crystal; symmetry; theory; result
YCu5(10-10) (P6/mmm) grown on Ge(100) (Fd-3m); -; r2SCAN+rVV10; "shortest nearest-neighbor distance across the interface 2.41 Å; interface dipole potential step ΔV -1.21 eV"
CsBaZn[B(OH)4]F4; I-4; r2SCAN meta-GGA; incompressibility 37 GPa